Within r2SCAN meta-GGA, GaTi$_{4}$Sb (P4/mcc, #124) is found to have a ⟨q$_{Bader}$⟩(Ti) of 0.77 e, a ⟨q$_{Bader}$⟩(Ga) of -1.66 e and a ⟨q$_{Bader}$⟩(Sb) of -1.44 e.
Within r2SCAN meta-GGA, Al$_{3}$Ru$_{4}$Mo (P4/mmm, #123) is found to have an Im ε$_{inter}$ at ħω = 3 eV of 27 and an Im ε$_{inter}$ at ħω = 5 eV of 9.4.